Calculated properties

1. Ta4SeS (P4mm): r2SCAN+rVV10 bulk modulus 92 GPa
2. Ba2Ac3As2S3 (#139): r2SCAN formation energy -2.14 eV/atom